DFT results

Compound & Symmetry & Case & Theory & Result \\
\hline
TiAlSi & Cmcm & - & r2SCAN & bulk modulus 128 GPa \\
Sc$_6$FePd$_2$ & P$\bar{6}$2m & (21$\bar{3}$0) face & r2SCAN & surface energy 1.2 J/m² \\
Ru$_3$Be & P6$_3$/mmc & (0001) face, slab: large & RPBE & adsorption energy of CO by RPBE -1.90 eV \\
Pt$_2$Al & Pnma & (012) face & r2SCAN & work function 5.0 eV \\